DFT results

trigonal MoVS2Se2 (P3m1) (+1.2% biaxial strain in the (0001) plane) was studied in PBE+D3(BJ), where its strain normal to the (0001) plane equals -0.519 %.

Within PBE+D3(BJ), rhombohedral LuTlPI (R3m) (-2.4% biaxial strain in the (0001) plane) is found to have a strain normal to the (0001) plane of 1.741 %.

Within PBE+D3(BJ), trigonal MoReS3Se (P3m1) (+3% biaxial strain in the (0001) plane) is found to have a strain normal to the (0001) plane of -2.387 %.

hexagonal Ca2Cd2AlAs (P-6) (-0.5% biaxial strain in the (0001) plane) was studied in DFT (PBEsol), where its strain normal to the (0001) plane equals 0.451 %.

Within DFT (PBEsol), rhombohedral Sn3Ge3N8 (R3) (-0.8% biaxial strain in the (0001) plane) is found to have a strain normal to the (0001) plane of 0.375 %.

θ-TaN (P-6m2) (+2.4% biaxial strain in the (0001) plane) was studied in DFT (PBEsol), where its strain normal to the (0001) plane equals -0.827 %.

Bi3SbTe6 (R3m) (-2% biaxial strain in the (0001) plane) was studied in PBE+D3(BJ), where its strain normal to the (0001) plane equals 2.178 %.

Within r2SCAN meta-GGA, trigonal Ga2NAs (P3m1) (+2.4% biaxial strain in the (0001) plane) is found to have a strain normal to the (0001) plane of -1.320 %.

Within DFT (PBEsol), hexagonal Zr4InAlN2 (P-6m2) (-2% biaxial strain in the (0001) plane) is found to have a strain normal to the (0001) plane of 1.641 %.

Within DFT (PBEsol), Hg2STe (P3m1) (+0.5% biaxial strain in the (0001) plane) is found to have a strain normal to the (0001) plane of -0.409 %.

Within DFT (PBE), HfGe2SiO8 (P3) (-1.2% biaxial strain in the (0001) plane) is found to have a strain normal to the (0001) plane of 0.369 %.

rhombohedral CuZn (R-3m) (+1.5% biaxial strain in the (0001) plane) was studied in DFT (PBEsol), where its strain normal to the (0001) plane equals -0.908 %.